Calculated properties

1. Bi$_{2}$Sb$_{2}$S$_{3}$Te$_{3}$ (Pm), 2D form, layer count 1: HSEsol+SOC calculated E$_{g}$ (direct) 0.858 eV, orientationally averaged effective hole mass (harmonic average) 0.391 m_e
2. Mn$_{6}$Ga$_{5}$Al (010) surface (Cmmm), 5.7 Å thick film: r2SCAN average nearest-neighbor distance 2.664 angstrom, slab thickness between the outermost nuclei 4.120 angstrom, minimum interatomic distance 2.652 angstrom
3. Sr$_{2}$HgO$_{2}$Br$_{2}$ (C2/m), neutral vacant Sr site, cell size N$_{atoms}$ = 28: PBEsol (remark: doubtful: the moment doesn't fit the electron count, so bands are partly filled on this k-mesh) cell spin magnetic moment 1.865 μB, highest spin magnetic moment among all atomic sites 0.345 μB
4. Mg$_{2}$NbRh$_{4}$In (P4/mmm), substitutional Ga on the In site, 1 of 4 replaced: r2SCAN ΔE$_{sub}$ -0.3 eV
5. Ag$_{3}$Zn$_{3}$Al (0001) surface (P6$_{3}$/m), 4.4 Å thick film: HSE06 WF 4.2 eV
6. TiBi$_{2}$FeO$_{6}$ (R3), neutral vacant Bi site (site 2 of 2), cell size N$_{atoms}$ = 30: r²SCAN0 calculated largest spacing between adjacent energy levels near the Fermi level 4.291 eV, calculated energy gap between occupied and unoccupied states 4.291 eV, cell spin magnetic moment 15 μB, highest spin magnetic moment among all atomic sites 4.259 μB
7. In$_{3}$Al$_{5}$P$_{6}$As$_{2}$ (Pm), substitutional Pb on the In site (site 2 of 3), 1 of 6 replaced: LDA calculated largest spacing between adjacent energy levels near the Fermi level 0.206 eV, calculated energy gap between occupied and unoccupied states 0.000 eV
8. Ti$_{5}$Ge$_{2}$Si (Fmmm), neutral Ti antisite on the Ge site, cell size N$_{atoms}$ = 32: PBEsol density of states within about 0.4 eV of the Fermi energy 0.975 states/eV per atom
9. Sn$_{3}$Si$_{3}$C$_{4}$Ge$_{2}$ (Cm), neutral vacant Sn site (next to 4 C), 36-atom host supercell, chemical potentials taken from the elemental phases: PBEsol (remark: doubtful: the cell isn't fully relaxed) formation energy 2.2 eV
10. C15 TiCo2 (Fd-3m): AM05 density of states within about 0.4 eV of the Fermi energy 1.394 states/eV per atom
11. Mg$_{2}$ZrPt$_{3}$ (P$\bar{3}$m1), neutral Zr antisite on the Pt site (next to 4 Mg and 4 Zr), cell size N$_{atoms}$ = 36: vdW-DF-C09 density of states within about 0.4 eV of the Fermi energy 0.585 states/eV per atom
12. MgAu$_{4}$Zn$_{2}$Al (R$\bar{3}$m), substitutional Si on the Al site, 1 of 4 replaced: PBEsol ΔE$_{sub}$ 1.4 eV